Computed values

PBEsol run on keithconnite (Pd₂₀Te₇), substitutional Au on the Pd site (Au_Pd) (site 3 of 4), site fraction 1/20 finished: average DOS within approximately ±0.4 eV of the Fermi level = 0.438 states/eV per atom
PET-OMat-S (machine-learned potential) run on Ba2LaTaO6 [R-3], Pd substituting for Ta, 1 in 4 finished: energy of substitution = 9.4 eV
r2SCAN run on SrMg₄Y₃ [P4/mmm], substitutional Ag on the Mg site (Ag_Mg), site fraction 1/16 finished: energy of substitution = -0.3 eV
MACE-MPA-0 (machine-learned potential) run on ordered BaSe₀.₄S₀.₄Te₀.₂ [Immm] finished: polycrystalline shear modulus in the Voigt-Reuss-Hill approximation = 22.57 GPa, Young's modulus E in the Hill approximation = 56.67 GPa, maximum zone-centre phonon frequency ω_max of the modelled cell = 199.0 cm⁻¹, energy relative to the composition-weighted average of Ba₅Se₄Te and Ba₅S₄Te in their Immm forms = 9.075 meV atom⁻¹, Poisson's ratio (Voigt–Reuss–Hill average) = 0.256, v_L (polycrystal) = 3.850 km s⁻¹
r2SCAN run on Rh₃NiB₂ [C2/m] finished: a = 11.97 Å, b = 3.262 Å, lattice parameter c = 7.525 Å
PBEsol run on Ba₂LiAg₃In₄ [P4̄m2] finished: average DOS within approximately ±0.4 eV of the Fermi level = 0.658 states/eV per atom
PBEsol run on Ti₅Pd [Cmmm] finished: bulk modulus B = 133 GPa
PBEsol run on La₂Pt₄AlSi₃ [C222], substitutional Ge on the Si site (Ge_Si) (4-fold site), site fraction 1/9 finished: average DOS within approximately ±0.4 eV of the Fermi level = 0.539 states/eV per atom
LDA run on ordered Mg₀.₂₅Hg₀.₇₅Se [I4̄2m], substitutional In on the Hg site (In_Hg) (site 1 of 2), site fraction 1/12 (remark: doubtful: it includes the strain energy of another functional's geometry) finished: energy of substitution = -0.3 eV
r²SCAN+rVV10 run on Ru₂CoCu₄Al [R3m], substitutional Sn on the Al site (Sn_Al), site fraction 1/4 finished: average DOS within approximately ±0.4 eV of the Fermi level = 0.529 states/eV per atom, degree of spin polarisation around E_F = -6.41 %, total spin moment per cell = 13.77 μ_B, max. atomic spin moment m_s = 2.133 μ_B
AM05 run on Ca4GeS5, (100) film, about 9 Å thick (on the ordered crystal's own axes), with Pb for the outermost Ca finished: VBM depth below vacuum = 4.1 eV
optB88-vdW run on ordered BiSbS₁.₅Te₁.₅, two-dimensional crystal finished: CBM depth below vacuum = 4.7 eV
LDA run on Mn₆CN₂ [P3̄1m], neutral interstitial H (Hᵢ), supercell of 27 atoms finished: average DOS within approximately ±0.4 eV of the Fermi level = 0.973 states/eV per atom, degree of spin polarisation around E_F = 13.42 %, total spin moment per cell = 32.36 μ_B, max. atomic spin moment m_s = 1.842 μ_B
LAK run on Ta₆FeAl₂ [P6̄2m] (remark: doubtful: it includes the strain energy of another functional's geometry) finished: heat of formation = -0.1 eV per atom
AM05 run on (001) NiV₂S₄ surface [C2/m], thickness t = 5.2 Å finished: WF = 5.1 eV
r2SCAN run on ordered Sn₀.₂₅Ge₀.₇₅ [Cm], substitutional In on the Ge site (In_Ge) (site 10 of 12), site fraction 1/36 finished: energy of substitution = 0.2 eV